With GGA-PBEsol, we obtain for As at the Mo position in A15 Mo3Ge (site fraction 1/24) a length of lattice vector a of 4.913 angstrom, an average distance from the dopant site to its 14 nearest neighbors of 2.877 angstrom and a volumetric strain based on volume per atom of 0.552 %. With PBEsol+DMFT, we obtain for Ti3Pd2Al2 (R-3m, No. 166) a largest screened d-shell local moment in the paramagnetic phase of 0.663 μ_B and a largest instantaneous d-electron local moment of 1.749 μ_B. Calculations on the neutral Ni self-interstitial in La2Ni3Zn5 (P-4m2, No. 115) (30-atom cell, μi = μi(pure element)) with GGA-PBEsol yield a defect formation energy of 0.14 eV. With HSE06, we obtain for C substituting for Ge in HfTi9Ge6 (P312) (1 in 12) a substitution energy of 2.19 eV. Calculations on a neutral Cu-on-Al antisite in Pt3AgCu2Al2 (Pmmm) (32-atom cell) with HSE06 yield an electronic DOS in a window of about ±0.4 eV centered on the Fermi energy of 0.196 states/eV per atom. With r2SCAN+D3(BJ), we obtain for Ti4Nb4Rh(1 1 0) (I4/mmm, No. 139) (13.6-Å-thick slab) a surface energy per unit area of 2.65 J/m². Calculations on a two-dimensional (2D) nanosheet of hafnium triselenide (HfSe3) with HISS yield a valence band maximum below the vacuum level of 6.13 eV. Calculations on the (0 0 1) face of silver selenate (Ag2SeO4) (Fddd, No. 70) (12.5-Å-thick slab) with BLYP+D3(BJ) (remark: doubtful: it includes the strain energy of another functional's geometry) yield a surface energy per unit area of 0.69 J/m². With HSE03, we obtain for the (001) surface of AlNbO4 (P2/c) (4.9 Å film) (remark: doubtful: it includes the strain energy of another functional's geometry) a surface energy per unit area of 1.20 J/m². With HSE06, we obtain for Ir3Rh2(1 1 0) (I4/mmm, No. 139) (5.7-Å-thick slab) a work function of 5.21 eV. Calculations on Ba3AlN3(0001) (P63/m, No. 176) (11.1-Å-thick slab) with TM (remark: doubtful: it includes the strain energy of another functional's geometry) yield a surface energy per unit area of 0.51 J/m². Calculations on Ge at the In position (site 1 of 3) in indium sulfide (In2S3) (I41/amd, No. 141) (site fraction 1/16) with vdW-DF2 (remark: doubtful) yield a net spin magnetic moment per cell of 0.106 μ_B and a largest local spin magnetic moment μ_spin of 0.028 μ_B. With HSE06, we obtain for Hg at the Sc position in strontium scandate (SrSc2O4) (Fd-3m, No. 227) (site fraction 1/8) a substitution energy of 10.05 eV. With LDA, we obtain for TiAuAl(11-20) (P63/mmc, No. 194) (4.4-Å-thick slab) an electronic DOS in a window of about ±0.2 eV centered on the Fermi energy of 1.249 states/eV per atom. Calculations on a (110) film of CoGaGe (about 10 Å thick (on the ordered crystal's own axes), with Fe for the outermost Co) with AM05 yield an electronic DOS in a window of about ±0.2 eV centered on the Fermi energy of 0.800 states/eV per atom, a DOS spin polarization near EF of -26.31 % and a largest local spin magnetic moment μ_spin of 1.741 μ_B. Calculations on Zr3In2Al (P4/mmm) with SevenNet-0 (machine-learned potential) yield a lowest ω_opt(Γ) (< 0 if imaginary) of 62.10 1/cm.